Simulation summary

C₂H₆Hg in P2₁/c, at 0.5 GPa / r2SCAN+D3(BJ) / me* 0.82 m_e
CsLiCdSe₂ in Cm / PBEsol (remark: doubtful: it relaxed to a cell whose proportions differ from the given one's by over 8%) / me* 0.21 m_e
GeBi2Te4 in R-3m / rVV10 / me* 0.12 m_e
rhombohedral BiAlO3 in R3c, +1% biaxial strain in the (10-10) plane / HSE06 (remark: doubtful) / me* 0.35 m_e